First-principles data

hexagonal SrPdSb (No. 187) by PET-OMat-S (machine-learned potential) => bulk modulus 55 GPa
monoclinic SrCa2Zn5Ga4 (No. 5) by PBEsol => bulk modulus 60 GPa
Pt6Al8Si (R-3) by PBEsol => bulk modulus 170 GPa
tetragonal Fe13Co2Ir (No. 123) by r2SCAN => bulk modulus 195 GPa
triclinic Co2Ni5Pt3Cu6 (No. 1) by EAM (force field) => bulk modulus 169 GPa
hexagonal ordered InP0.5As0.5 (No. 187) by PET-MAD-S 1.6 (machine-learned potential) => bulk modulus 71 GPa
trigonal ordered Ba0.5Ca0.5ZnGe (No. 164) by PBEsol => bulk modulus 42 GPa
tetragonal Hf2RhAu3 (No. 99) by PET-OMat-S (machine-learned potential) => bulk modulus 163 GPa
cubic Ca4Ag16BiSb3 (No. 215) by PBEsol => bulk modulus 81 GPa
Co3Ni5 (Cmmm) by PET-OMat-S (machine-learned potential) => bulk modulus 190 GPa
hexagonal Ba2Ag3HgGa6 (No. 187) by PET-MAD-S 1.6 (machine-learned potential) => bulk modulus 55 GPa
tetragonal SrVAlS4 (No. 125) by HSE06 => bulk modulus 36 GPa
rhombohedral ordered In0.5Ga0.5F3 (No. 148) by PBEsol => bulk modulus 26 GPa
monoclinic SrAuSbSe3 (No. 11) by PET-OMAD-S (machine-learned potential) => bulk modulus 45 GPa
monoclinic In2Ga3N3As2 (No. 8) by PET-OMAD-S (machine-learned potential) => bulk modulus 103 GPa
Ti2ZrNi4Si4 (Immm) by PET-OMat-S (machine-learned potential) => bulk modulus 166 GPa
monoclinic MgPb7Se8 (No. 12) by PET-OMat-S (machine-learned potential) => bulk modulus 43 GPa
monoclinic Co2Pt4CuAl (No. 8) by PET-OMat-S (machine-learned potential) => bulk modulus 187 GPa
orthorhombic GdCoSi3 (No. 42) by PET-OMat-S (machine-learned potential) => bulk modulus 118 GPa
cubic Y6In2C (No. 225) by PBEsol => bulk modulus 62 GPa
monoclinic Sc5SnTe5 (No. 12) by SevenNet-l3i5 (machine-learned potential) => bulk modulus 45 GPa
cubic SrSnO3 by PBEsol => bulk modulus 158 GPa
monoclinic ordered Hg0.4Zn0.6Se0.6Te0.4 (No. 8) by Stillinger-Weber (force field) => bulk modulus 62 GPa
Sr4SiGeO8 (F222) by rigid-ion Morse (force field) => bulk modulus 68 GPa